Simulation summary

[PBEsol] titanium tin selenide (TiSnSe) (P3m1), In at the Sn position, 25% In: DOS within ~0.4 eV of EF = 0.617 states/eV per atom